First-principles data

According to r2SCAN+rVV10, a Ti atom (in F2HOTi; bonded to 2 F and O, and to 2 O of the surface) of the adsorbed product of the step O-TiF3* + H2O → O-TiF2(OH)* + HF (earlier: TiF4 binds at O-H and loses F as HF) on hydroxylated anatase TiO2(001) at a terminal OH coverage of 4.7 nm⁻² (at a coverage of 0.78/nm²) (remark: the real surface's full reconstruction is left out; the product may have lower forms) has a shortest Ti–F bond length of 1.76 Å, a longest Ti–F bond length of 1.82 Å, a bonded Ti–O distance of 1.93 Å, a min. Ti-O bond length (to surface) of 1.80 Å, a longest Ti–O bond length to the surface of 2.00 Å and a height above the topmost non-hydrogen atom of the adsorbate-free surface of 1.0 Å.